1. tetragonal Sr2HfSnO6(100) surface in I4/m, tetragonal, 5.7 Å film: DFT-PBE theoretical minimum vertical band gap 3.135 eV
2. orthorhombic SiGe(100) surface in Ama2, orthorhombic, 9.8 Å film, hydrogen-capped: HSE06@PBE theoretical minimum vertical band gap 1.595 eV
3. CsCNS, (100) film, about 8 Å thick, with O for the outermost S: HSE06@PBE theoretical minimum vertical band gap 5.209 eV
4. SnGeSTe in R3m, (11-20) surface, 8.3 Å film: hybrid DFT (HSE06) theoretical minimum vertical band gap 1.177 eV